Crystal & Case & Theory & Remark & Result \\
\hline
amorphous Ta2O5 with 4.7 OH per nm², carrying the product of Mo(cht)(CO)3 → Mo(cht)(CO)2* + CO & reaction Mo(cht)(CO)2* + H2 → Mo(cht)(CO)2(H2) (which leaves the surface), 1.27 nm² cell, gas at 10 Pa & transition-state theory on HSE06-D3(BJ)//r²SCAN+rVV10 & not checked against measurements; one patch of a glass that a learned potential made; the slab has a lower form & Arrhenius activation energy of the reaction from the adsorbed state (250 °C) 0.82 eV; log10 of the rate constant of the reaction from the adsorbed state in s⁻¹ (250 °C) 4.9; log10 of the reverse rate constant in s⁻¹ (250 °C) 9.5; Arrhenius activation energy of desorption of the gaseous product (250 °C) 1.10 eV; log10 of the rate constant of desorption of the gaseous product in s⁻¹ (250 °C) 8.1; log10 of the reaction probability per collision (250 °C) -10.1 \\
F-terminated TiN(111) (a full F monolayer on the sites of the next N layer) & reaction MoOCl4 → MoCl4* + O* (in which further bonds part too), A = 0.93 nm², P = 10 Pa & transition-state theory on rev-vdW-DF2//r²SCAN+rVV10 & this method missed its lab check on sticking probabilities; a structure isn't fully relaxed; includes a rearrangement of the surface; its electronic state is in doubt; other bonds change too; the path was followed in a higher electronic state; the saddle may be that of another motion & Arrhenius activation energy of the reaction from the adsorbed state (250 °C) 0.40 eV; log10 of the rate constant of the reaction from the adsorbed state in s⁻¹ (250 °C) 8.8 \\